Calculated properties

the reaction RhCl(PF3)* → Rh(PF3)* + Cl* on Rh(111) by rev-vdW-DF2 → length of the breaking Rh-Cl bond in the transition state 3.06 Å, magnitude of the imaginary vibrational wavenumber at the saddle point, slab kept rigid 83 cm^-1, net Bader charge of the adsorbate at the transition state -0.35 e, ZPE difference between transition state and initial state -0.02 eV
step in which adsorbed RhCl(PF₃)₂ and adsorbed AlCl₂ react to give adsorbed Rh(PF₃)₂ and adsorbed AlCl₃ on Al/Rh-terminated RhAl(110) by rev-vdW-DF2 → length of the breaking Rh-Cl bond in the transition state 2.58 Å, r(Cl···Al) of the newly forming bond in the transition structure 3.15 Å, magnitude of the imaginary vibrational wavenumber at the saddle point, slab kept rigid 8 cm^-1, net Bader charge of the adsorbate at the transition state -0.88 e, ZPE difference between transition state and initial state 0.00 eV
RhCl(PF₃)₂_ads + SiH₃_ads → Rh(PF₃)₂_ads + SiH₃Cl_ads over MnP-type RhSi(011) with Si termination (cell axes b < a < c) by rev-vdW-DF2 → length of the breaking Rh-Cl bond in the transition state 3.52 Å, r(Cl···Si) of the newly forming bond in the transition structure 2.14 Å, magnitude of the imaginary vibrational wavenumber at the saddle point, slab kept rigid 12 cm^-1, net Bader charge of the adsorbate at the transition state -0.40 e, ZPE difference between transition state and initial state -0.01 eV